| formula | space group | method | remark | ΔEf [eV atom⁻¹] | measured |
|---|---|---|---|---|---|
| ordered In0.5Ga0.5P0.5Sb0.5 | Pmm2 | PBEsol | doubtful: it includes the strain energy of another functional's geometry | -0.13 | - |
| Ga2AlP2As | P3m1 | PBEsol | - | -0.41 | - |
| ordered Hf0.25Zr0.75Se2 | P-4m2 | PBEsol | - | -1.08 | - |
| ordered InGa0.5Al0.5Se3 | Cm | PBEsol | - | -0.56 | - |
| LaYAl2O6 | P4/mmm | r²SCAN | doubtful: it includes the strain energy of another functional's geometry | -3.63 | - |
| MnCl2 | C2/m | optB88-vdW | - | -1.36 | MnCl2 (hexagonal, R-3m): formation enthalpy = -481.3 kJ/mol |
| Fe2PdPtNi4 | Pmm2 | optB88-vdW | doubtful: it includes the strain energy of another functional's geometry | -0.08 | - |
| Co20In3B6 | Fm-3m | PBE | - | -0.11 | - |
| Pb3GeO4 | Cm | rev-vdW-DF2 | - | -1.21 | - |
| In4AlSb5 | R3m | MACE-MPA-0 (machine-learned potential) | - | -0.12 | - |
| NbCl5 | P21/c | LDA | doubtful: it includes the strain energy of another functional's geometry | -1.39 | NbCl5 (C2/m): formation enthalpy = -188 kcal/mol |
| Hf2TiTe6 | P-3m1 | r²SCAN | doubtful: it includes the strain energy of another functional's geometry | -0.93 | - |
| Na6CSe | P-6m2 | LDA | doubtful: it includes the strain energy of another functional's geometry | 0.21 | - |
| Au6SbAsO8 | P23 | LDA | doubtful: it includes the strain energy of another functional's geometry | -0.31 | - |
| Fe4CoPt2Ni | R3m | MACE-MPA-0 (machine-learned potential) | - | -0.03 | - |
| LaRu2BiO6 | R32 | PBE | doubtful: it includes the strain energy of another functional's geometry | -1.63 | - |
| Fe4O5 | Cmcm | r²SCAN | not the ground state; doubtful: it includes the strain energy of another functional's geometry | -1.46 | - |
| BaCaZr2O6 | Imm2 | PBEsol | - | -3.36 | - |
| Y2Co2AlAs | P4mm | PBEsol | doubtful: it includes the strain energy of another functional's geometry | -0.64 | - |
| HfZr4AlN6 | Pm | MACE-MPA-0 (machine-learned potential) | - | -1.57 | - |
| WCrB8 | C2/m | PBE | - | -0.19 | - |
| KBa4Bi3O | I4/mcm | PBE | - | -1.27 | - |
| TlGaSeTe | Cm | PBE+SOC | doubtful: it includes the strain energy of another functional's geometry | -0.29 | - |
| Sn2ZnO3 | P4/nmm | PBE+D3(BJ) | - | -1.25 | - |